According to DD-r2SCANH with spin-orbit coupling, orthorhombic MgGa2SiN4 (Pmn2_1, #31) has a calculated energy gap of 5.24 eV.
At the hybrid DFT (HSE06) level, hexagonal NbGeH (P-6m2, #187) shows a calculated energy gap of 0.00 eV.